We ran r2SCAN + spin-orbit coupling on copper oxide (CuO) (space group #87) and found that its orbital moments (spins along [0.01 0 1], Cu) is 0.022 μB and its orbital moments (spins along [−0.71 1 0.04], Cu) is 0.045 μB.
We ran r2SCAN+rVV10 on C₇H₁₂O₁₀SZn (space group #9) and found that its bulk modulus is 30 GPa.
We ran r2SCAN on the Ti-Ta-W compound Ti₂Ta₄W₃ (space group #164) and found that its plasma frequency is 4.81 eV, its rms Fermi velocity is 4.11 ×10⁵ m/s, its resistivity times mean free path is 9.66 ×10⁻¹⁶ Ω m², its lowest plasma frequency is 4.56 eV, its highest plasma frequency is 4.93 eV and its resistivity times mean free path along best axis is 9.13 ×10⁻¹⁶ Ω m².
We ran r2SCAN on Mg2Ag8Ga (space group C2/m) and found that its formation energy is -0.08 eV per atom.
When Mg3Zn9Al2 (space group Immm) is calculated with r2SCAN, the electrons per atom (filled shells, Zn 3d) is 10, the band centre from the Fermi level (filled shells, Zn 3d) is -7.83 eV, the electrons per atom (filled shells, Al 3p) is 3.5 and the band centre from the Fermi level (filled shells, Al 3p) is -3.79 eV.
When the Zr-Fe-Al compound ZrFe₄Al (space group #216) is calculated with r2SCAN, the states at the Fermi level per eV per atom of its element (Zr 4d) is 0.57, the states at the Fermi level per eV per atom of its element (Fe 3d) is 0.70 and the states at the Fermi level per eV per atom of its element (Al 3p) is 0.29.
When GdS2 (space group P21/c) is calculated with r2SCAN, the distance to the next valence band of its spin is 0.00 eV.
When lanthanum lutetium silicide (La₂LuSi₂) (space group #127) is calculated with r2SCAN, the electrons per atom (filled shells, La 5d) is 2.3, the band centre from the Fermi level (filled shells, La 5d) is -1.90 eV, the electrons per atom (filled shells, La 4f) is 0.1, the band centre from the Fermi level (filled shells, La 4f) is -1.48 eV, the electrons per atom (filled shells, Lu 5d) is 1.7 and the band centre from the Fermi level (filled shells, Lu 5d) is -1.91 eV.